Calculated properties

N-for-O substitution in amorphous Ga-Zn oxide with 1 Ga to every 2 Zn, charge +1, as N bonded to an O, with O bonded to Ga at 1.91 Å, Ga at 1.92 Å, and N bonded to Ga at 1.95 Å, Zn at 1.96 Å, Zn at 1.97 Å; r2SCAN (remark: a learned potential made the glass); interatomic distance of the O–N bond 1.543 Å; ω_max of the defect (harmonic, host fixed) 733 cm-1; Bader effective charge of that O -0.92 e; Bader effective charge of that N -0.88 e
an isolated pair of neutral Be and Ga atoms, lowest electronic state found, positive if the Ga end is positive; scalar-relativistic r²SCAN; μ at 0.1 Å separation -0.85 D; μ at 0.125 Å separation -0.61 D; μ at 0.15 Å separation -0.49 D; μ at 0.2 Å separation -0.58 D; μ at 0.25 Å separation -0.84 D; μ at 0.3 Å separation -1.11 D
amorphous MoO3 slab with a surface OH density of 4.1 per nm², modeling the native oxide on molybdenum, reaction O-H* + HfCl4 → O-HfCl3* + HCl at a full inhibitor layer of butylphosphonic acid (bound by BuPO3H2 + OH* → PC4H10O3* + H2O; 3.4 per nm²), less one molecule per cell,, 1.46 nm² surface unit cell; HSE06-D3(BJ)//r²SCAN+rVV10 (remark: not checked against measurements; from a constrained structure, not a true saddle; one patch of a glass that a learned potential made; the reference layer relaxed to a lower form); transition-state level, with the zero of energy at the separated reactants -0.57 eV; surface reaction barrier starting from the adsorbed state 0.62 eV; change in transition-state energy on inhibition, inhibited minus uninhibited, most favourable site on each surface -0.06 eV
O2 on O/Ru(0001) at an O precoverage of 11.8 atoms/nm², 1.02 nm² surface supercell; r²SCAN+rVV10//rev-vdW-DF2 (remark: the same calculation in rev-vdW-DF2 missed its lab check on clean surfaces); surface binding energy of the adsorbate, E_b (negative if bound) -1.09 eV
single cobalt adatom on Cu(100) whose surface layer is a quarter Sn; RPBE (remark: the same calculation in r2SCAN+rVV10 missed its lab check on metal adatoms; the adatom is metastable, as it's lower once it enters or rearranges the surface; the added element's arrangement is assumed); adatom binding energy relative to the free atom (negative = bound) -2.416 eV
a regular In-O bond near the interface of amorphous Al2O3 on amorphous InGaZnO4, 2.0 Å into the amorphous InGaZnO4 from interface 1, total charge 0, reaction: In-O + NH3 → In-NH2 + H-O; RPBE (remark: one path at one site in one model; the bonds that change differ from those named; an end point may not be fully relaxed; more than one step, with one saddle converged; not checked against measurements); ΔE‡ (forward) 0.96 eV
oxygen vacancy (V_O) close to the interface between amorphous HfO2 and amorphous InGaZnO4, 5.1 Å deep in the a-InGaZnO4 layer measured from interface 1, bonded to 2 Ga, 1 In and 1 Zn; HISS (remark: one site in one model; a metastable level in HSE06; the glass itself may hold the carrier; the same calculation in HSE06 missed its lab check); Fermi level above the amorphous InGaZnO4 VBM at which charge states +1 and 0 have equal formation energy 2.84 eV
two H atoms trapped in an O vacancy in low-density amorphous InGaZnO4 (ρ = 5.53 g/cm³), averaged across sites, E_F at the CBM, relative to half the O2 and half the H2 energies; HSE06 (remark: a learned potential made the glass; not checked against measurements); energy of formation for charge state +2 2.71 eV; energy of formation for charge state 0 3.43 eV
reaction Sc(Cp)* → Sc* + (Cp)* on Sc/Si-terminated ScSi(010) (axes c < a < b); rev-vdW-DF2 (remark: this method puts whole depositions too far uphill; the program warned about an electronic state); ΔE of reaction with adsorbates at infinite separation 0.82 eV
Mo/o-Hf0.5Zr0.5O2/Mo stack in short circuit ((001)-oriented Pca2_1 film, (110)-oriented metal), 8-cation-plane ordered alloy film, Mo (bcc) strained to match, abrupt contacts, up-polarized single-domain state, P vs. cubic fluorite, top contact with 1/2 added H per terminal cation; LDA on r²SCAN+rVV10 geometries (remark: the same calculation in HSE06 missed its lab check); electron barrier Φ_e at the interface with negative bound polarization charge 1.40 eV; electron injection barrier at the electrode to which the polarization points 1.51 eV; hole injection barrier at the electrode from which the polarization points away 2.59 eV; E_F − E_V at the interface that the polarisation points towards 2.49 eV
Mo–Ir pair (neutral atoms, isolated), lowest-energy electronic solution found, head-on encounter, energy as E_CM; scalar-relativistic LDA (remark: not checked against measurements); r_min at 300 eV 0.949 Å; r_min at 1000 eV 0.721 Å; r_min at 3000 eV 0.529 Å
GaN(0001) (0.75 ML OH and 0.25 ML H2O filling the Ga top sites) + 3.8 HCl adsorbed per nm², removal of one surface atom as GaCl3(g), surface unit cell of 1.05 nm²; r²SCAN+rVV10 (remark: not checked against measurements; a rebuilt layer, which a real surface needn't reach; an upper bound; the polar slab has an unscreened field; the starting surface has a lower form); E_removal (easiest site found, any ligands from the surface) 4.24 eV